DFT results

r2SCAN predicts that the (001) surface of GeS2 in I-42d, tetragonal has an E_surf of 0.08 J/m^2.